[r2SCAN meta-GGA] Y₂NiCu₂ (No. 12): elastic stiffness constant C44 = 36.0 GPa, elastic stiffness constant C55 = 23.7 GPa, elastic stiffness constant C66 = 25.2 GPa, elastic stiffness constant C15 = 21.7 GPa, elastic stiffness constant C25 = 13.4 GPa, elastic stiffness constant C35 = 10.2 GPa
[r2SCAN meta-GGA] RuSi₂ (No. 64): elastic stiffness constant C11 = 313 GPa, elastic stiffness constant C12 = 136 GPa, elastic stiffness constant C13 = 109 GPa, elastic stiffness constant C22 = 386 GPa, elastic stiffness constant C23 = 129 GPa, elastic stiffness constant C33 = 376 GPa
[r2SCAN meta-GGA] monoclinic tripotassium sodium diselenate: elastic stiffness constant C46 = 0.3 GPa
[r2SCAN+rVV10] C₆H₅IN₂O₂ (No. 2): elastic stiffness constant C24 = 0.6 GPa, elastic stiffness constant C25 = 1.6 GPa, elastic stiffness constant C26 = 2.4 GPa, elastic stiffness constant C34 = 4.6 GPa, elastic stiffness constant C35 = -11.5 GPa, elastic stiffness constant C36 = -7.1 GPa
[r2SCAN meta-GGA] Ba₄Cu₃Zn (No. 25): elastic stiffness constant C11 = 43.3 GPa, elastic stiffness constant C12 = 6.0 GPa, elastic stiffness constant C13 = 7.4 GPa, elastic stiffness constant C22 = 32.7 GPa, elastic stiffness constant C23 = 11.1 GPa, elastic stiffness constant C33 = 9.5 GPa
[r2SCAN meta-GGA] CrFe₂Ni₅ (No. 139): elastic stiffness constant C11 = 336 GPa, elastic stiffness constant C12 = 79.4 GPa, elastic stiffness constant C13 = 153 GPa, elastic stiffness constant C33 = 293 GPa, elastic stiffness constant C44 = 138 GPa, elastic stiffness constant C66 = 59.3 GPa
[r2SCAN meta-GGA] YPd₂Zn₉ (No. 141): elastic stiffness constant C11 = 138 GPa, elastic stiffness constant C12 = 116 GPa, elastic stiffness constant C13 = 69.0 GPa, elastic stiffness constant C33 = 203 GPa, elastic stiffness constant C44 = 32.9 GPa, elastic stiffness constant C66 = 26.9 GPa
[r2SCAN meta-GGA] AgSnO(AsO4) (C2/c): elastic stiffness constant C44 = 17.2 GPa, elastic stiffness constant C55 = 68.1 GPa, elastic stiffness constant C66 = 35.4 GPa, elastic stiffness constant C15 = 23.5 GPa, elastic stiffness constant C25 = 5.2 GPa, elastic stiffness constant C35 = -22.3 GPa